DFT results

monoclinic YTa2O5N in Pc, gap: HSE06, wavelength: 589, thickness: 500 by r2SCAN with independent particles and HSE06's gap → polarization anisotropy of the absorption onset 0.11 eV, optical absorption coefficient α at 589 nm 0.00 per μm, theoretical maximum solar cell efficiency for a film 500 nm thick 0.0 %, electronic contribution to the relative permittivity at the independent-particle level 5.05, Abbe number 25.9
monoclinic Ta2V4O9 in C2/c by r2SCAN+U with independent particles and r2SCAN+U's gap → polarization anisotropy of the absorption onset 0.08 eV, electronic contribution to the relative permittivity at the independent-particle level 7.69, optical absorption coefficient α at 589 nm 30.43 per μm, theoretical maximum solar cell efficiency for a film 50 nm thick 19.1 %
KLi11B2P2(PO4)4 in Imm2 by r2SCAN with independent particles and HSE06's gap → polarization anisotropy of the absorption onset 0.32 eV, electronic contribution to the relative permittivity at the independent-particle level 3.55, theoretical maximum solar cell efficiency for a film 500 nm thick 27.5 %, optical absorption coefficient α at 589 nm 7.77 per μm
hexagonal lithium niobite in P63/mmc by r2SCAN with independent particles and HSE06's gap → polarization anisotropy of the absorption onset 0.53 eV, electronic contribution to the relative permittivity at the independent-particle level 7.79, theoretical maximum solar cell efficiency for a film 500 nm thick 14.2 %, optical absorption coefficient α at 589 nm 0.00 per μm
Ti4O7 in P1, gap: own, wavelength: 589, thickness: 30 by r2SCAN+U with independent particles and r2SCAN+U's gap → polarization anisotropy of the absorption onset 0.02 eV, optical absorption coefficient α at 589 nm 4.36 per μm, theoretical maximum solar cell efficiency for a film 30 nm thick 7.3 %, electronic contribution to the relative permittivity at the independent-particle level 8.95
Cr2O4F in C2/c, gap: HSE06, wavelength: 193, thickness: 500 by r2SCAN with independent particles and HSE06's gap → polarization anisotropy of the absorption onset 0.22 eV, optical absorption coefficient α at 193 nm 77.13 per μm, theoretical maximum solar cell efficiency for a film 500 nm thick 3.7 %, electronic contribution to the relative permittivity at the independent-particle level 5.00, Abbe number 9.4
monoclinic PtGaIrSiS2 in P21, gap: own, wavelength: 248, thickness: 500 by r2SCAN with independent particles and HSE06's gap → polarization anisotropy of the absorption onset 0.13 eV, optical absorption coefficient α at 248 nm 120.48 per μm, theoretical maximum solar cell efficiency for a film 500 nm thick 27.1 %, electronic contribution to the relative permittivity at the independent-particle level 13.46
Ca3IrO6 in R-3 by r2SCAN with independent particles and HSE06's gap → polarization anisotropy of the absorption onset 0.01 eV, electronic contribution to the relative permittivity at the independent-particle level 4.87, theoretical maximum solar cell efficiency for a film 30 nm thick 7.1 %, optical absorption coefficient α at 589 nm 0.00 per μm
Ti3O4 in C2/m by r2SCAN+U with independent particles and r2SCAN+U's gap → polarization anisotropy of the absorption onset 0.15 eV, electronic contribution to the relative permittivity at the independent-particle level 9.99, optical absorption coefficient α at 589 nm 36.90 per μm, theoretical maximum solar cell efficiency for a film 30 nm thick 8.3 %
Na3Nb3MoTe8 in P63/mmc by r2SCAN+rVV10 with independent particles and HSE06's gap → polarization anisotropy of the absorption onset 0.43 eV, electronic contribution to the relative permittivity at the independent-particle level 12.74, theoretical maximum solar cell efficiency for a film 500 nm thick 27.9 %, optical absorption coefficient α at 589 nm 30.30 per μm
Ge6S7 in Cmcm by r2SCAN+D4 with independent particles and HSE06's gap → polarization anisotropy of the absorption onset 1.20 eV, theoretical maximum solar cell efficiency for a film 500 nm thick 28.5 %, electronic contribution to the relative permittivity at the independent-particle level 7.02, optical absorption coefficient α at 589 nm 11.10 per μm
trigonal Li2Ca11Si4S14 in P-3m1 by r2SCAN+rVV10 with independent particles and HSE06's gap → polarization anisotropy of the absorption onset 2.07 eV, electronic contribution to the relative permittivity at the independent-particle level 5.31, theoretical maximum solar cell efficiency for a film 500 nm thick 24.4 %, optical absorption coefficient α at 589 nm 1.54 per μm
InGaSeS in P63mc by r2SCAN with independent particles and HSE06's gap → polarization anisotropy of the absorption onset 1.36 eV, electronic contribution to the relative permittivity at the independent-particle level 7.01, theoretical maximum solar cell efficiency for a film 500 nm thick 21.9 %, optical absorption coefficient α at 589 nm 1.54 per μm
tetragonal NaAgF4 in I4/mcm, gap: G0W0, wavelength: 193, thickness: 500 by r2SCAN with independent particles and G0W0's gap → polarization anisotropy of the absorption onset 0.11 eV, optical absorption coefficient α at 193 nm 10.25 per μm, theoretical maximum solar cell efficiency for a film 500 nm thick 0.0 %, electronic contribution to the relative permittivity at the independent-particle level 2.59, Abbe number 38.3
monoclinic Ge5As4P25 in C2 by r2SCAN+rVV10 with independent particles and HSE06's gap → polarization anisotropy of the absorption onset 1.19 eV, electronic contribution to the relative permittivity at the independent-particle level 11.06, theoretical maximum solar cell efficiency for a film 500 nm thick 25.1 %, optical absorption coefficient α at 589 nm 8.50 per μm
ZnAl2Te4 in I-42m, gap: G0W0, wavelength: 193, thickness: 500 by r2SCAN with independent particles and G0W0's gap → polarization anisotropy of the absorption onset 0.17 eV, optical absorption coefficient α at 193 nm 167.68 per μm, theoretical maximum solar cell efficiency for a film 500 nm thick 5.5 %, electronic contribution to the relative permittivity at the independent-particle level 6.74, Abbe number 10.9